Formula  Space group  System  Theory  Remark  Result
β-Si3N4  -  N-site Sb, N site, CN = 3 (Si), d_avg = 1.74 Å, M = 0 μB (q = -2), 1 μB (q = -3)  DD-r2SCAN  it has rearranged away from the named sites; one charge is never the lowest (negative U); such values missed their lab check  relaxation energy (charge -2, from the geometry of charge -3) 1.24 eV; Huang Rhys factor (charge -2, from the geometry of charge -3) 44; effective phonon energy (charge -2, along the -2/-3 configuration coordinate) 25 meV; relaxation energy (charge -3, from the geometry of charge -2) 0.92 eV; Huang Rhys factor (charge -3, from the geometry of charge -2) 31; effective phonon energy (charge -3, along the -2/-3 configuration coordinate) 24 meV
diamond cubic Si  Fd-3m  interstitial Mg, net spin 0 μB at charge +2 and 1 μB at charge +1  DD-r2SCAN  depends on the cell's size; such values missed their lab check  relaxation energy (charge +2, from the geometry of charge +1) 0.01 eV; Huang Rhys factor (charge +2, from the geometry of charge +1) 0.18; effective phonon energy (charge +2, along the +2/+1 configuration coordinate) 32 meV; relaxation energy (charge +1, from the geometry of charge +2) 0.01 eV; Huang Rhys factor (charge +1, from the geometry of charge +2) 0.17; effective phonon energy (charge +1, along the +2/+1 configuration coordinate) 32 meV
α-quartz SiO2  -  Si-site Pd, M_tot = 0 μ_B at q = -2, M_tot = 1 μ_B at q = -3  HSE06  a lower electronic state was found; an unsure charge correction; a lower state was found; such values missed their lab check  relaxation energy (charge -2, from the geometry of charge -3) 2.74 eV; relaxation energy (charge -3, from the geometry of charge -2) 1.63 eV
m-HfO2  -  Mo in an interstitial position, M_tot = 2 μ_B at q = +4, M_tot = 1 μ_B at q = +3  DD-r2SCAN  the spin is unsure; an unsure charge correction; such values missed their lab check  relaxation energy (charge +4, from the geometry of charge +3) 0.87 eV; Huang Rhys factor (charge +4, from the geometry of charge +3) 20; effective phonon energy (charge +4, along the +4/+3 configuration coordinate) 36 meV; relaxation energy (charge +3, from the geometry of charge +4) 0.88 eV; Huang Rhys factor (charge +3, from the geometry of charge +4) 20; effective phonon energy (charge +3, along the +4/+3 configuration coordinate) 36 meV
4H-SiC  P63mc  interstitial Co, net spin 2 μB at charge +1 and 1 μB at charge 0, in a metastable form at charge 0  r²SCAN  one charge is never the lowest (negative U); such values missed their lab check  relaxation energy (charge +1, from the geometry of charge 0) 0.91 eV
zincblende Si0.5Ge0.5  -  Si-site Hg, alloy with ordered site occupancy, spin-only moment 3 μ_B at charge state +1, 2 μ_B at charge state 0  HISS  the spin is unsure; such values missed their lab check  relaxation energy (charge +1, from the geometry of charge 0) 0.13 eV; Huang Rhys factor (charge +1, from the geometry of charge 0) 8.7; effective phonon energy (charge +1, along the +1/0 configuration coordinate) 15 meV; relaxation energy (charge 0, from the geometry of charge +1) 0.15 eV; Huang Rhys factor (charge 0, from the geometry of charge +1) 8.6; effective phonon energy (charge 0, along the +1/0 configuration coordinate) 17 meV
GaN  -  Ga-site Cd, M_tot = 1 μ_B at q = 0, M_tot = 0 μ_B at q = -1  HISS  such values missed their lab check  relaxation energy (charge 0, from the geometry of charge -1) 0.51 eV; Huang Rhys factor (charge 0, from the geometry of charge -1) 13; effective phonon energy (charge 0, along the 0/-1 configuration coordinate) 32 meV; relaxation energy (charge -1, from the geometry of charge 0) 0.65 eV; Huang Rhys factor (charge -1, from the geometry of charge 0) 15; effective phonon energy (charge -1, along the 0/-1 configuration coordinate) 38 meV